Calculated properties

YRhWO6 in P21/c by r²SCAN → calculated band-gap energy 1.12 eV
CaVSiO4F in C2/c by r²SCAN+U → calculated band-gap energy 1.80 eV
CaMgTe2 in R-3m, rhombohedral by HSE06 → calculated band-gap energy 2.38 eV
MgPt3O6 in Cmmm by HSE06 → calculated band-gap energy 1.33 eV